{"compound": "amorphous 2:1:3 indium-gallium-zinc oxide", "system": "O atom (bonded to 2 In and 2 Zn; 3.02 Å from the defect) at interstitial H (charge +1; as a hydroxyl; nearest metals Zn at 2.4 Å, In at 2.5 Å, Zn at 2.7 Å, In at 2.7 Å and Ga at 3.0 Å)", "method": "LAK on r2SCAN geometries", "remark": "such values missed their lab check; a learned potential made the glass; includes a lasting rearrangement of the glass", "C_Q (e²qQ/h) of ¹⁷O [MHz]": -3.06}
{"compound": "amorphous In₂O₃", "system": "O atom (bonded to 3 In; 3.49 Å from the defect) at interstitial H (charge +1; as a hydroxyl; nearest metals In at 2.7 Å, In at 2.7 Å, In at 2.7 Å, In at 3.2 Å and In at 3.8 Å)", "method": "HSE06 on r2SCAN geometries", "remark": "such values missed their lab check; a learned potential made the glass; the structure isn't a minimum in HSE06", "C_Q (e²qQ/h) of ¹⁷O [MHz]": 6.67}
{"compound": "amorphous oxide of Ga and Zn in the atomic ratio 1:5", "system": "O atom (bonded to 4 Zn; 3.11 Å from the defect) at an O vacancy holding one H (charge +1; as H on metal; the missing O was bonded to 1 Ga and 2 Zn; nearest metals Zn at 1.7 Å, Zn at 1.9 Å, Ga at 2.4 Å, Zn at 2.8 Å and Zn at 2.8 Å)", "method": "LAK on r2SCAN geometries", "remark": "such values missed their lab check; a learned potential made the glass; the sign means little, as η is near 1", "C_Q (e²qQ/h) of ¹⁷O [MHz]": -2.16}
{"compound": "amorphous In-Ga-Zn oxide (In:Ga:Zn = 1:3:6)", "system": "O atom (bonded to 1 Ga and 2 Zn at 1.85 to 1.91 Å), defect-free, quenched sample 6", "method": "HSE06 on r2SCAN geometries", "remark": "such values missed their lab check; a learned potential made the glass", "C_Q (e²qQ/h) of ¹⁷O [MHz]": -3.32}
{"compound": "amorphous In-Ga oxide (In:Ga = 1:5)", "system": "O atom (neighbours Ga at 1.83 Å (which has 4 O), Ga at 1.86 Å (4 O), Ga at 1.93 Å (4 O); 2.45 Å from the defect) at interstitial H (charge -1; as H on metal; nearest metals Ga at 1.7 Å, Ga at 1.8 Å, Ga at 2.7 Å, Ga at 3.2 Å and Ga at 3.2 Å)", "method": "r2SCAN meta-GGA", "remark": "such values missed their lab check; a learned potential made the glass; usually not the lowest form at this charge", "C_Q (e²qQ/h) of ¹⁷O [MHz]": 5.54, "quadrupole asymmetry parameter η": 0.68}
{"compound": "amorphous oxide of Ga and Zn in the atomic ratio 1:2", "system": "O atom (bonded to 1 Ga and 3 Zn; 3.43 Å from the defect) at an O vacancy holding one H (charge +1; as H on metal; the missing O was bonded to 2 Ga and 1 Zn; nearest metals Ga at 2.1 Å, Zn at 2.3 Å, Ga at 2.4 Å, Ga at 3.0 Å and Zn at 3.2 Å)", "method": "r2SCAN meta-GGA", "remark": "such values missed their lab check; a learned potential made the glass; includes a lasting rearrangement of the glass", "C_Q (e²qQ/h) of ¹⁷O [MHz]": 3.53, "quadrupole asymmetry parameter η": 0.57}
{"compound": "amorphous 4:1:1 indium-gallium-zinc oxide", "system": "O atom (bonded to 4 In at 2.14 to 2.25 Å), defect-free, quenched sample 6", "method": "HSE06 on r2SCAN geometries", "remark": "such values missed their lab check; a learned potential made the glass", "C_Q (e²qQ/h) of ¹⁷O [MHz]": 1.80}
{"compound": "amorphous oxide of Ga and Zn in the atomic ratio 2:1", "system": "O atom (bonded to 4 Zn at 1.93 to 2.06 Å), defect-free, quenched sample 7", "method": "HSE06 on r2SCAN geometries", "remark": "such values missed their lab check; a learned potential made the glass", "C_Q (e²qQ/h) of ¹⁷O [MHz]": 1.75}